Formula & Space group & Case & Theory & Result \\
\hline
Ag4AlSr5 & #123 & - & DFT (PBEsol) & formation energy -0.2 eV per atom \\
NiPdSi2 & #6 & - & r2SCAN meta-GGA & density of states within about 0.4 eV of the Fermi level 0.269 states/eV per atom \\
F6KTl2V & #225 & - & RPBE & net magnetic moment 0.2 μB per atom \\
RuSi & #198 & at the lattice parameters of CoSi & r²SCAN+rVV10 & calculated smallest direct gap 0.327 eV \\